Calculated properties

| formula | space group | functional | remark | energy of formation [eV/atom] |
|---|---|---|---|---|
| MgBe4SSe4 | I-4m2 | r2SCAN | - | -1.0 |
| ordered BaAs2.25P0.75 | P1 | LDA | doubtful: it includes the strain energy of another functional's geometry | -0.6 |
| ordered Ba0.25Sr0.25Ca0.5S2 | P2 | MACE-MPA-0 (machine-learned potential) | - | -1.3 |
| Ti3MoSi2 | Fmm2 | HSE06 | - | -0.7 |
| MgCdHgTe3 | P3m1 | PBEsol | - | -0.4 |
| SrPbFeNbO6 | F-43m | vdW-DF | not the ground state; doubtful: it includes the strain energy of another functional's geometry | -2.4 |
| Sr2AuP | R3m | WC | - | -0.8 |
| ordered AlSe0.5S0.5 | P2/m | revTPSS | doubtful: it includes the strain energy of another functional's geometry | -0.7 |
| W2AlNi | Pmm2 | MACE-MPA-0 (machine-learned potential) | - | 0.0 |
| ordered TiTe2.5Se0.5 | Pm | r2SCAN+D3(BJ) | - | -0.6 |
| Al7PSb6 | I-4m2 | HSE06 | doubtful: it includes the strain energy of another functional's geometry | -0.3 |
| BiScO3 | R3c | LDA | doubtful: it includes the strain energy of another functional's geometry | -2.7 |
| c-sodium tetrathioantimonate | - | r2SCAN-L | - | -0.9 |
| ordered LaCr2Si0.5Ge1.5C | I4mm | MACE-MPA-0 (machine-learned potential) | - | -0.4 |
| AcAgOS | P4/nmm | PBEsol | - | -2.0 |
| HfNbS2Te2 | P3m1 | optPBE-vdW | - | -1.0 |